Calculated properties

r2SCAN-D4//ωB97X-D3(BJ) predicts that an intermediate in the gas-phase ligand-exchange reaction MoO₂I₂ + Al(CH₃)₂Cl → MoO₂ClI + Al(CH₃)₂I (2S+1 = 1, both reactant-side and product-side bonds present) (remark: not checked against measurements) has an enthalpy change from the free reactants at 298 K of -30.7 kJ/mol.

PBE0-D3(BJ)//ωB97X-D3(BJ) gives an intermediate of the gas-phase oxidative addition IrCp(CO) + SiH2Cl2 → IrH(SiHCl2)Cp(CO) (triplet, with both the old and the new bonds, off the path) (remark: not checked against measurements; strong spin-orbit coupling is left out) an enthalpy change from the free reactants at 298 K of -28.4 kJ/mol.

r2SCAN-D4//ωB97X-D3(BJ) gives the product complex of the gas-phase protolysis RuCp2 + CH3OH → Ru(CH3O)Cp + CpH (spin singlet) (remark: not checked against measurements) an enthalpy change from the free reactants at 298 K of 111.2 kJ/mol.

ωB97M-V//ωB97X-D3(BJ) gives the gas-phase AlCl₃···Si₂H₆ adduct formed prior to ligand exchange to AlHCl₂ and SiH₃SiH₂Cl (spin singlet) (remark: not checked against measurements) an enthalpy change from the free reactants at 298 K of -31.3 kJ/mol.

PW6B95-D3(BJ)//ωB97X-D3(BJ) predicts that an intermediate of the gas-phase silylation Rh(C2H4)2Cp + SiH4 → Rh(C2H4)2(SiH3) + CpH (S = 0, has the new Rh–Si bond and the Rh–C bond to be cleaved, lacks the other reacting bonds) (remark: not checked against measurements) has an enthalpy change from the free reactants at 298 K of 79.2 kJ/mol.

PBE0-D3(BJ)//ωB97X-D3(BJ) predicts that the product complex (PC) for the silylation NbI₅(g) + Si₂H₆(g) → Nb(SiH₃)I₄(g) + SiH₃I(g) (spin singlet) (remark: not checked against measurements) has an enthalpy change from the free reactants at 298 K of -15.5 kJ/mol.

r2SCAN-D4//ωB97X-D3(BJ) predicts that the reactant complex of the gas-phase abstraction Ir(EtCp)(chd) + CH3 → Ir(cyclo[C(CH2CH2)CHCHCHCH])(chd) + CH4 (doublet; chd: 1,3-cyclohexadiene) (remark: not checked against measurements) has an enthalpy change from the free reactants at 298 K of -3.9 kJ/mol.

PW6B95-D3(BJ)//ωB97X-D3(BJ) predicts that the product complex of the gas-phase ligand exchange RhF6 + Al(CH3)3 → Rh(CH3)F5 + Al(CH3)2F (quartet) (remark: not checked against measurements) has an enthalpy change from the free reactants at 298 K of -664.0 kJ/mol.

PW6B95-D3(BJ)//ωB97X-D3(BJ) gives the precursor complex for gas-phase conversion of SiCl₃(CH₂CH₂CH₃) and HOSiH₂OSiH₂OH into SiCl₂(CH₂CH₂CH₃)(OSiH₂OSiH₂OH) and HCl (singlet; path: proton relay through the neighboring OH; second reactant: a molecular model of a pair of neighbouring silanols; surface modeled: silica) (remark: not checked against measurements) an enthalpy change from the free reactants at 298 K of -29.4 kJ/mol.

PBE0-D3(BJ)//ωB97X-D3(BJ) gives the reactant complex of the gas-phase silylation Cu(iPr-amd) + Si2H6 → Cu(SiH3) + SiH3N(C(CH3)(NCH(CH3)2))(CH(CH3)2) (singlet; iPr-amd: N,N'-diisopropylacetamidinate) (remark: not checked against measurements) an enthalpy change from the free reactants at 298 K of -109.8 kJ/mol.

PW6B95-D3(BJ)//ωB97X-D3(BJ) gives a reaction intermediate of RhCl(CO)₂(g) + SiH₄(g) → Rh(SiH₃)(CO)₂(g) + HCl(g) (singlet, whose only reacting bonds are the old Rh-Cl and the new Rh-Si, off the path) (remark: not checked against measurements) an enthalpy change from the free reactants at 298 K of -72.5 kJ/mol.

r2SCAN-D4//ωB97X-D3(BJ) predicts that the product complex for the gas-phase ligand-exchange reaction WF₆ + AlCl₃ → WClF₅ + AlCl₂F (spin singlet) (remark: not checked against measurements) has an enthalpy change from the free reactants at 298 K of -52.2 kJ/mol.

r2SCAN-D4//ωB97X-D3(BJ) gives the reactant complex of the gas-phase abstraction Ni(dmap)2 + OH → Ni(CH3N(CH3)CH2CH(CH2)O)(dmap) + H2O (doublet; dmap: 1-dimethylamino-2-propoxide) (remark: not checked against measurements) an enthalpy change from the free reactants at 298 K of -186.3 kJ/mol.

r2SCAN-D4//ωB97X-D3(BJ) gives the product complex of the gas-phase protolysis Ir(acac)3 + HCl → Ir(acac)2Cl + Hacac (singlet; Hacac: acetylacetone (enol), acac: acetylacetonate) (remark: not checked against measurements) an enthalpy change from the free reactants at 298 K of -28.6 kJ/mol.

ωB97M-V//ωB97X-D3(BJ) gives the reactant complex of the gas-phase ligand exchange Ir(C2H4)2Cp + AlH3 → IrH(C2H4)2 + AlH2Cp (spin singlet) (remark: not checked against measurements) an enthalpy change from the free reactants at 298 K of -81.4 kJ/mol.

PW6B95-D3(BJ)//ωB97X-D3(BJ) predicts that the reactant complex of the gas-phase reaction Ru(tmm)(CO)2 + SiH3NHSiH3 → RuH(N(SiH3)2)(tmm)(CO)2 (singlet; second reactant: a molecular model of an imide bridge; surface modeled: silicon nitride; tmm: trimethylenemethane) (remark: not checked against measurements) has an enthalpy change from the free reactants at 298 K of -114.0 kJ/mol.

PW6B95-D3(BJ)//ωB97X-D3(BJ) predicts that the gas-phase adduct of MoO₂Br₂ with H₂O₂ preceding protonolysis to MoO₂(OOH)Br and HBr (spin singlet) (remark: not checked against measurements) has an enthalpy change from the free reactants at 298 K of -32.2 kJ/mol.

PBE0-D3(BJ)//ωB97X-D3(BJ) gives the exit-channel complex of the gas-phase CoCl₂ + SiH₃ → CoCl + SiH₃Cl abstraction (on the triplet surface) (remark: not checked against measurements) an enthalpy change from the free reactants at 298 K of -167.8 kJ/mol.

ωB97M-V//ωB97X-D3(BJ) predicts that the reactant complex of the gas-phase ligand exchange Al(CH3CH(CH3)O)(CH3)2 + SiH3N(CH3)2 → Al(N(CH3)2)(CH3)2 + SiH3OCH(CH3)2 (singlet) (remark: not checked against measurements) has an enthalpy change from the free reactants at 298 K of -109.2 kJ/mol.

ωB97M-V//ωB97X-D3(BJ) predicts that the reactant complex of the gas-phase reaction WCl5 + SiH(OSiH3)3 → W(Si(OSiH3)3)Cl4 + HCl (doublet; second reactant: a molecular model of a hydride; surface modeled: silica) (remark: not checked against measurements; strong spin-orbit coupling is left out) has an enthalpy change from the free reactants at 298 K of -56.0 kJ/mol.

PBE0-D3(BJ)//ωB97X-D3(BJ) gives the gas-phase RhCl(PF₃)₂···Al(CH₃)₃ adduct formed prior to ligand exchange to Rh(CH₃)(PF₃)₂ and Al(CH₃)₂Cl (spin singlet) (remark: not checked against measurements) an enthalpy change from the free reactants at 298 K of -138.7 kJ/mol.

PW6B95-D3(BJ)//ωB97X-D3(BJ) predicts that the reactant complex of the gas-phase reaction Ru(EtCp)(dmpd) + Si(OH)(NH2)3 → Ru(OSi(NH2)3)(EtCp) + Hdmpd (singlet; second reactant: a molecular model of a silanol on nitride; surface modeled: silicon nitride; Hdmpd: 2,4-dimethyl-1,3-pentadiene, dmpd: 2,4-dimethylpentadienyl) (remark: not checked against measurements) has an enthalpy change from the free reactants at 298 K of -38.9 kJ/mol.

PBE0-D3(BJ)//ωB97X-D3(BJ) predicts that the product complex of the gas-phase silylation Ir(MeCp)(cod) + SiH4 → Ir(SiH3)(cod) + MeCpH (singlet; MeCpH: 1-methylcyclopentadiene, cod: 1,5-cyclooctadiene) (remark: not checked against measurements) has an enthalpy change from the free reactants at 298 K of -23.3 kJ/mol.

r2SCAN-D4//ωB97X-D3(BJ) gives the gas-phase In(CH₃)₃···AlH(CH₃)₂ adduct formed prior to ligand exchange to InH(CH₃)₂ and Al(CH₃)₃ (spin singlet) (remark: not checked against measurements) an enthalpy change from the free reactants at 298 K of -70.2 kJ/mol.